DFT results

Formula & Space group & System & Method & Remark & Result & expt. \\
\hline
Co$_2$NiW & P4/mmm & uniaxial strain ∥ [001]: +2.4% & HSE06 hybrid DFT & doubtful: the average over energy may be far from the value at the Fermi level itself, and can even change the other way & density of states within about 0.2 eV of the Fermi energy 0.274 states/eV per atom & - \\
MgZnZr & P4/nmm & - & TM & - & density of states within about 0.2 eV of the Fermi energy 0.558 states/eV per atom & - \\
USb & Fm-3m & - & DFT-LDA & - & density of states within about 0.2 eV of the Fermi energy 4.226 states/eV per atom; ⟨v$_F$⟩ 0.842 10⁵ m/s; spin polarization near E$_F$ 84.71 %; largest atomic spin magnetic moment 2.203 Bohr magnetons & ordered moment = 2.8 μB (NaCl type, for U) \\
Hg2GeSiAs4 & Fmm2 & - & HSE06 hybrid DFT & - & density of states within about 0.2 eV of the Fermi energy 0.057 states/eV per atom & - \\